crystal	symmetry	theory	remark	result
ordered In$_{0.8}$Al$_{0.2}$N	R3m	optPBE-vdW	-	calculated band gap 0.00 eV
lanthanum rhodium telluride LaRhTe	F$\bar{4}$3m	PBEsol	-	bulk modulus 98 GPa
CaGeI$_{4}$	C2/m	vdW-DF2	-	volume 42.3 Å³/atom
magnesium zirconium oxide Mg$_{2}$ZrO$_{4}$	Imma	MACE-MPA-0 (machine-learned potential)	without LO-TO splitting	top optical phonon 629 cm-1